Simulation summary

crystal; symmetry; system; method; remark; result
initially bare W(110) after adding 14.2 O per nm²; -; one impact of a neutral 15 eV Ar atom, incident along the normal, on a line that passes 1.43 Å from O 1.2 Å above the top and 1.75 Å from O 1.2 Å above the top, slab at 0 K, depths below the host's highest atom, negative above it; r2SCAN molecular dynamics; one trajectory, not a mean; "increase in potential energy at t = 64.6 fs 7.59 eV; increase in potential energy at t = 77.4 fs 6.35 eV; increase in potential energy at t = 89.4 fs 5.73 eV; increase in potential energy at t = 101.3 fs 4.40 eV; increase in potential energy at t = 113.1 fs 5.40 eV; increase in potential energy at t = 154.2 fs 3.98 eV"
the gas-phase protolysis SiH3N(CH3)2 + HBr → SiH2BrN(CH3)2 + H2; -; -; ωB97X-D3(BJ); -; "r(Si–H) of the reacting bond in the first reactant 1.49 angstrom; Mayer bond order of the first reactant's reacting silicon–hydrogen bond 0.95; q(Si) (Hirshfeld, reactant 1) 0.34 e; separation between the H and Br atoms of the second reactant's reacting bond 1.42 angstrom; Mayer bond order of the reacting H-Br bond in the second reactant 0.99"
amorphous In-Ga-Zn oxide (In:Ga:Zn = 10:1:1); -; O atom (bonded to 4 In at 2.18 to 2.24 Å), defect-free, quenched sample 7; r2SCAN with semicore states; "such values missed their lab check; a learned potential made the glass"; C_Q (e²qQ/h) of ¹⁷O -3.58 MHz
amorphous In-Ga-O with In:Ga = 1:5; -; "In atom (neighbours O at 2.07, 2.09, 2.10, 2.11 and 2.33 Å; nearest metal Ga at 2.99 Å; 2.66 Å from the defect) at interstitial H (charge +1; as a hydroxyl; nearest metals Ga at 2.3 Å, In at 2.4 Å, Ga at 2.5 Å, In at 2.7 Å and Ga at 2.8 Å)"; r2SCAN; "not checked against measurements; a learned potential made the glass; without the cell's charged background, about 0.2 eV higher per unit of positive charge; with the core hole its sign may differ"; "In 1s BE shift (initial state only) vs. mean In BE of the defect-free film -0.14 eV; In 1s binding energy shift in the initial-state approximation, relative to the same atom without the defect 0.45 eV"
Ge(100)-(2×1), with one Br on each dimer atom; -; "etch step (*Ge)GeBr3 + HBr(g) → *GeH + GeBr4(g) (HBr breaking the last Ge-Ge back bond; once the site has reacted with 2 Br2), 1.28 nm² cell"; transition-state theory on HSE06-D3(BJ)//r2SCAN+rVV10; "r2SCAN+rVV10 missed its lab check on barriers; a barrierless path may exist; a higher saddle may lie on the way; includes the strain of a crowded layer; other bonds change too; the saddle covers only a later part of the step"; "log10 of the forward rate per vacant site (s⁻¹) from the gas at a reactant partial pressure of 1 Torr and 600 °C 4.2; log10 rate constant for passage from the start of the path through the transition state (s⁻¹, T = 25 °C) -2.0; log10 rate constant for passage from the start of the path through the transition state (s⁻¹, T = 250 °C) 3.5; log10 rate constant for passage from the start of the path through the transition state (s⁻¹, T = 600 °C) 6.5"
rocksalt MgO/BeO (001) superlattice; -; 2 and 1 cation planes in turn, stress-free, space group Cm; r2SCAN+rVV10; "not checked against measurements; the rock-salt cell is probably only metastable; functionals give different forms of the rock-salt cell"; "Be effective coordination number 3; max. Be displacement from ideal site 0.87 angstrom; max. O displacement from ideal site 0.27 angstrom"
ordered Mg0.5Zn0.5O; Pmc21; Br_O defect, an ordered alloy, on the 2a site with 2 Mg + 2 Zn neighbours at a mean 1.98 Å, with the pure elements as reservoirs; r2SCAN with HSE06 band edges; "not converged with the cell's size; not checked against measurements"; "ΔH_f (E_F = E_VBM + E_g/2) 2.20 eV; preferred defect charge q with the electron chemical potential at mid-gap 1 e"
aqueous conversion of [Ce(C7H5O2)(H2O)7]²⁺ (capped square antiprismatic, doublet, ligand bound by 2 carboxyl O) to [Ce(C7H5O2)(H2O)6]²⁺ (dodecahedral, doublet, ligand bound by 2 carboxyl O); -; "balanced by liquid water; ligand, in any protonation state: benzoate"; r2SCAN-D4/SMD//B3LYP-D4 with no outer waters; "not checked against measurements; Ce's f orbital was held fixed, which can move it by several kJ/mol"; standard Gibbs energy change at 25 °C 6.1 kJ mol⁻¹
freestanding (011)-oriented ZrO2 thin film 8 cation layers thick, cut from the ferroelectric orthorhombic Pca2_1 phase; -; polar axis c, with 1 × (O replaced by N on the positive face and H⁺ added on the negative face) per 38 Å² cell; LDA on r2SCAN+rVV10 geometries; "not checked against measurements; the bare film is only metastable"; per-pair energy of placing charges on the bare film's surfaces by reaction with NH3 and elimination of H2O (negative means energetically favourable) 0.376 eV
4H-carborundum; P63mc; Ge_Si–O_C center, 4H polytype, charge +1, spin 1/2, on the hexagonal site of C and the quasi-cubic site of Si, about Cs symmetry, nucleus: Si with 4 C at 1.86 to 1.89 Å, 2.96 Å from the atom with the most spin; HSE06; the isotropic part lacks core polarization; "²⁹Si A-tensor principal component of least magnitude -15.3 MHz; middle principal silicon-29 HFC value by magnitude -16.3 MHz; ²⁹Si HF tensor principal value A_ii (largest in magnitude) -21.0 MHz"
the reaction RhCl(PF3)2* → RhCl(PF3)* + PF3* on Rh(111) precovered with 7.6 CO per nm²; -; 1.57 nm² cell; harmonic transition-state theory on r2SCAN+rVV10//rev-vdW-DF2; "the same calculation in rev-vdW-DF2 missed its lab check on clean surfaces' barriers; the barrier may be too high, as the path starts above the reactants' lowest state; an earlier saddle may be higher; the slab's lower magnetic state isn't used; may be too fast, as any rise to the separated fragments isn't counted"; "log10 of the forward rate coefficient in s⁻¹ at 200 °C 9.1; log10 of the forward rate coefficient in s⁻¹ at 300 °C 9.7; log10 of the forward rate coefficient in s⁻¹ at 400 °C 10.1; common logarithm of the reaction probability per surface collision from the gas phase at 300 °C, layer blocking not included 0.0"
Bi3SbTe6; R-3m; interstitial O, an ordered alloy, in the growth that favours it most, with chemical potentials relative to the elements of -2.2 eV for O; r2SCAN+rVV10 with HSE06 band edges; "a lower state may be missing; not checked against measurements"; "formation energy at the VBM for charge state +2 2.05 eV; formation energy at the VBM for charge state 0 1.45 eV; formation energy at the VBM for charge state -1 2.27 eV; formation energy at the VBM for charge state -2 2.34 eV; ΔH_f (E_F = E_VBM + E_g/2) 1.45 eV"
pristine Ru(0001); -; gain peak (mostly the symmetric C-H stretch of CH3 bonded to C) in the infrared difference spectrum (after less before, reacting groups only, field normal to the surface, 20 cm-1 line width) of the step ZnEt2 → ZnEt* + Et*, 1.0 nm² cell; r2SCAN+rVV10; "not checked against measurements; the product may have lower forms"; IR intensity increase ΔI per cell, as one line of the same peak height 11 km/mol
bilayer of GaSe-type Ga2SSe (Se-Ga-Ga-S from the bottom) on ZrS2 in AbC AbbA stacking; -; sites lettered from the bottom, anions in capitals, strained to a common lattice; LDA; not checked against measurements; calculated E_gap 0.49 eV
SiGe (F-43m) with Mg replacing 3.12% of the Si atoms (7.3×10²⁰ cm⁻³); -; ordered alloy, periodic array of neutral dopants, at the undoped r2SCAN lattice, no spin-orbit coupling; r2SCAN; not checked against measurements; "E_V(doped) − E_V(undoped) with the host cores aligned 0.274 eV; spectral weight P_Km(k) of the valence band edge state 75 %; VBM weight on Mg 2.1 %; spin splitting at the top of the valence band (E_minority − E_majority) 0.015 eV; change in CBM energy due to doping, with the host atom cores as reference 0.072 eV; unfolded spectral weight of the conduction band minimum 97 %"
single Al adatom at an A-type step on Al(111) with W in every other edge site; -; -; PBEsol; "the same calculation in r2SCAN+rVV10 missed its lab check on barriers; the adatom is metastable, as it's lower once it enters or rearranges the surface; the added element's arrangement is assumed"; "diffusion barrier for hops on the terrace above the step 0.201 eV; saddle-point energy for step descent by exchange relative to the terrace-diffusion saddle point -0.091 eV"
monoclinic hafnium dioxide; P21/c; In_Hf–Cu_i center, charge +2; r2SCAN; such values missed their lab check, which had only other elements; "initial-state chemical shift of the hafnium 4f binding energy for one atom 3.1 Å from the centre of the defect, referenced to the perfect lattice 0.57 eV; initial-state chemical shift of the hafnium 4f binding energy for one atom 3.4 Å from the centre of the defect, referenced to the perfect lattice 0.62 eV; initial-state chemical shift of the hafnium 4f binding energy for one atom 3.9 Å from the centre of the defect, referenced to the perfect lattice 0.59 eV"
rhombohedral antimony tritelluride; R-3m; Re_Sb defect; DD-RSH-CAM; "a lower state may be missing; this method missed its lab check"; maximum stable charge state, q_max 1 e
α-quartz SiO2(10-10) with 7.6 vicinal silanols per nm²; -; reaction O-H* + SiH3(NiPr2) → O-SiH3* + HNiPr2 (first ligand exchange), 1.31 nm² cell; ωB97M-V//r2SCAN+rVV10; r2SCAN+rVV10 missed its lab check on barriers; "highest minimum-to-saddle barrier 0.17 eV; ΔE‡ measured from the infinitely separated reactants -0.59 eV; energy barrier of the reverse surface reaction, from adsorbed products 0.47 eV; overall activation energy, largest rise from any state to a later one, with desorption included 0.39 eV"
amorphous Al2O3 with 7.2 OH per nm²; -; "C atom (bonded to H and 2 N; one of 2 alike) of intact adsorbed 1,2,4-triazole, coverage 0.90 per nm²"; PBEsol ΔSCF on r2SCAN+rVV10 geometries; "not checked against measurements; one small patch, and a learned potential made the glass; the surface is metastable, as it has a lower form; less sure, as electrons probably drifted into a level that the hole pulls down"; core-level C 1s binding-energy shift (relative to C bonded to H and 2 N in gaseous triazole, a mean over 2 such atoms) -0.45 eV
clean AlN(10-10); -; ordered monolayer of the phosphonic acid C18H39O3P (R-PO(OH)2 → RPO3H* + H*, R = octadecyl, H* on a surface anion), 2.59 molecules per nm², 2 per cell; BEEF-vdW on rev-vdW-DF2 geometries; "this kind of calculation missed its lab check; such changes were mostly too negative; protons moved, so the layer isn't quite the equation's product"; Φ_coated − Φ_uncoated (step in E_vac at zero band bending) 1.22 eV
a Ga dangling bond (backed by three N) with added S near the interface of SiO2 on the polar faces of GaN; -; 0.7 Å into the GaN from interface 1, the Ga face, (0001), of GaN against SiO2; TASK; "one site in one model; shallow levels aren't counted; a lower structure may be missing; the passivant also bonds to other atoms"; "stable defect charge at E_F − E_V = 0, with E_V that of GaN 1 e; stable defect charge state at E_F = E_C of GaN -1 e"
amorphous In-Zn-O with In:Zn = 5:1; -; O atom (bonded to 3 In at 2.09 to 2.19 Å) (the higher in coupling of 2 such), defect-free, quenched sample 7; LAK on r2SCAN geometries; "such values missed their lab check; a learned potential made the glass"; C_Q (e²qQ/h) of ¹⁷O 3.58 MHz
rutile TiO2 with 1 Bi for Ti and 1 F for O in 8 formula units; -; lowest arrangement found, stress-free, space group Cm, the ideal rutile cell's axes a ≤ b; LDA; "the same calculation in r2SCAN+rVV10 missed its lab check; undoped rutile TiO2 comes out much too soft"; soft-mode fraction of the ionic dielectric constant along c 0.42
diamond cubic elemental silicon; Fd-3m; Ca_i defect, charge 0, spin 1, about C3v symmetry, nucleus: Si with 4 Si at 2.36 Å, 7.07 Å from the atom with the most spin, mean of 6 alike; HSE06; "probably depends on the cell's size; rough, as it's sensitive to the k-mesh; the isotropic part lacks core polarization"; "²⁹Si A-tensor principal component of least magnitude -10.1 MHz; middle principal silicon-29 HFC value by magnitude -10.2 MHz; ²⁹Si HF tensor principal value A_ii (largest in magnitude) -10.4 MHz"
gas-phase ligand exchange Cu(P(CH3)3)(acac) + SiH2Cl2 → Cu(P(CH3)3)Cl + SiH2ClOC(CH3)(CHC(CH3)(O)); -; acac: acetylacetonate; PBE0-D3(BJ)//ωB97X-D3(BJ); not checked against measurements; H(TS) − H(separated reactants) at 298 K on the singlet (S = 0) surface 4.5 kJ mol⁻¹
indium at the Σ17 (530)[001] symmetric tilt boundary of bcc Mo; -; one solute atom per 0.87 nm²; RPBE; only its sign in r2SCAN was checked against measurements; Rice-Wang strengthening energy per solute atom (positive = strengthening, negative = embrittling), solute left at its as-cleaved site -1.31 eV
a-InGaZnO (In:Ga:Zn = 1:3:6); -; "O atom (neighbours Ga at 1.78 Å (which has 4 O), Zn at 1.89 Å (4 O), Zn at 1.94 Å (4 O); H at 2.30 Å; 2.3 Å from the defect) at interstitial H (charge -1; as H on metal; nearest metals Zn at 1.6 Å, Zn at 1.8 Å, Zn at 2.6 Å, Ga at 2.9 Å and Ga at 3.4 Å)"; r2SCAN; "not checked against measurements; a learned potential made the glass; usually not the lowest form at this charge; includes a lasting rearrangement of the glass; without the cell's charged background, about 0.2 eV higher per unit of positive charge; with the core hole its sign may differ"; "O 1s BE shift (initial state only) vs. mean O BE of the defect-free film -0.74 eV; O 1s binding energy shift in the initial-state approximation, relative to the same atom without the defect -0.78 eV"
amorphous In-Ga-Zn oxide (In:Ga:Zn = 1:2:1); -; "O atom (of a hydroxyl; neighbours Ga at 1.89 Å (which has 5 O), Zn at 2.00 Å (4 O); H at 0.976 Å; 0.98 Å from the defect) at interstitial H (charge +1; as a hydroxyl; nearest metals Ga at 2.4 Å, Zn at 2.6 Å, Ga at 2.7 Å, Ga at 3.3 Å and In at 3.4 Å), 1 eV broadening, energy scale calibrated to ZnO's measured peak"; r2SCAN with half a core hole; "such values missed their lab check; a learned potential made the glass"; "O K-edge XANES onset energy at σ = 0.25 Mb 534.64 eV; normalized first moment of the O K-edge XAS spectrum over 528–548 eV 539.98 eV; energy position E_max of the only O K-edge XAS maximum 539.0 eV"
a-InGaZnO (In:Ga:Zn = 5:1:3); -; "O atom (bonded to 2 In and 2 Zn; 3.88 Å from the defect) at an O vacancy holding one H (charge -1; as H on metal; the missing O was bonded to 2 In and 2 Zn; nearest metals In at 1.6 Å, In at 2.0 Å, Zn at 2.1 Å, Zn at 3.2 Å and Zn at 3.5 Å)"; LAK on r2SCAN geometries; "such values missed their lab check; a learned potential made the glass; metals trap two of the electrons, and in HSE06 such forms are almost never as stable as charge +1; the sign means little, as η is near 1"; C_Q (e²qQ/h) of ¹⁷O -1.58 MHz
amorphous In-Ga oxide (In:Ga = 3:1); -; "In atom (bonded to 5 O; to 4 O without the defect; 3.90 Å from the defect) at an O vacancy holding one H (charge -1; as H on metal; the missing O was bonded to 2 In and 2 Ga; nearest metals Ga at 1.8 Å, In at 2.3 Å, In at 2.6 Å, Ga at 3.4 Å and Ga at 3.5 Å)"; r2SCAN; "not checked against measurements; a learned potential made the glass; the structure isn't a minimum in HSE06; it may ionize in a larger cell; metals trap two of the electrons, and in HSE06 such forms are almost never as stable as charge +1; includes a lasting rearrangement of the glass; without the cell's charged background, about 0.2 eV higher per unit of positive charge; with the core hole its sign may differ"; "In 1s BE shift (initial state only) vs. mean In BE of the defect-free film 0.23 eV; In 1s binding energy shift in the initial-state approximation, relative to the same atom without the defect -0.02 eV"
zinc-blende GaAs; F-43m; Na on Ga's site, net spin 1 μB at charge -1 and 0 μB at charge -2; r2SCAN; "from an extrapolated curve; such values missed their lab check"; "E(q = -1, R_eq of q = -2) − E(q = -1, R_eq of q = -1) 0.13 eV; Huang–Rhys factor for lattice relaxation after the charge-state change -2 → -1, evaluated in charge state -1 15"